Compound  Symmetry  System  Functional  Remark  Isotropic ²⁹Si hyperfine coupling a [MHz]  Axial ²⁹Si hyperfine coupling b (A∥ = a + 2b) [MHz]
diamond cubic elemental silicon  Fd-3m  point defect Mn_i, charge 0, spin 3/2, about C3v symmetry, nucleus: Si with 4 Si at 2.35 to 2.36 Å, 5.94 Å from the atom with the most spin, mean of 3 alike  DD-PBE0 on HSE06 geometries  the isotropic part lacks core polarization  3.29  -0.17